formula, system, functional, remark, emission width at 0 K (electron capture at charge +2) [eV]
4H-carborundum, "iridium in an interstitial position (Ir(i)), spin magnetic moments of 1 and 0 μB in charge states +2 and +1, respectively, metastable in charge state +2", HISS, one charge is never the lowest (negative U); such values missed their lab check, 0.38